Computed values

According to RPBE ΔSCF on r2SCAN+rVV10 geometries, a C atom (bonded to H and 2 C, and to W of the surface; C-C 1.47 to 1.49 Å, C-surface W 2.11 Å) of intact adsorbed Mo(C6H6)2 on clean W(110) (θ = 0.88 nm⁻²) (remark: its lab check passed, but had no case like this; partly dissociated, with a bond stretched by over 18%) has a C 1s binding energy (referenced to the Fermi level, calibrated to one measured line) of 283.98 eV.

At the r2SCAN meta-GGA level, an In atom (bonded to 5 O and 1 H; to 6 O without the defect; 2.11 Å from the defect) at an O vacancy holding one H (charge +1; as H on metal; the missing O was bonded to 3 In and 1 Zn; nearest metals In at 2.1 Å, In at 2.2 Å, In at 2.5 Å, Zn at 2.7 Å and In at 3.6 Å) in amorphous In-Zn oxide (In:Zn = 2:1) (remark: such values missed their lab check, which had only other elements; a learned potential made the glass; includes a lasting rearrangement of the glass) shows a ¹¹⁵In NMR quadrupolar coupling parameter C_Q of 166 MHz and an asymmetry parameter η of the electric field gradient tensor of 0.21.

At the HSE06 on r2SCAN geometries level, an O atom (bonded to 2 In and 2 Ga; 2.91 Å from the defect) at an O vacancy holding one H (charge -1; as H on metal; the missing O was bonded to 1 In and 2 Ga; nearest metals In at 1.5 Å, Ga at 2.1 Å, Ga at 2.1 Å, In at 3.2 Å and Ga at 3.4 Å) in amorphous In-Ga-O with In:Ga = 2:1 (remark: such values missed their lab check; a learned potential made the glass; the structure isn't a minimum in HSE06; it may ionize in a larger cell; metals trap two of the electrons, and in HSE06 such forms are almost never as stable as charge +1) shows a ¹⁷O C_Q of 1.78 MHz.

At the rev-vdW-DF2 level, the band of the Si-H stretch of SiH bonded to Ge and two Si (one mode per cell) at the reacting site after the step AsH3(g) → AsH2* + H* (at two bonded surface atoms (bare Ge and bare Ge)) on Si(110) surface with all other sites capped by H (1.3 nm² surface cell) (remark: not checked against measurements; the product may have lower forms) shows an infrared intensity per cell for polarization perpendicular to the surface of 4.2 km/mol.